First-principles data

hexagonal lanthana [P-3m1, #164], fluorine on the oxygen site adjacent to strontium on the lanthanum site, charge +1, spin 1/2, on the O site with 6 La at a mean 2.73 Å, about C1 symmetry, nucleus: La with 7 O at 2.31 to 2.83 Å, 2.83 Å from the atom with the most spin by PBEsol on HSE06 geometries (remark: a lower, rearranged state exists; the isotropic part lacks core polarization) => isotropic hyperfine constant a_iso of ¹³⁹La -13.8 MHz, anisotropic ¹³⁹La hyperfine coupling constant b (A∥ = a + 2b) 1.04 MHz